Computed values

formula	space group	functional	net magnetic moment μ [Bohr magnetons per atom]
Ca$_{2}$SnS$_{4}$	P2$_{1}$/m, No. 11	r2SCAN	0.00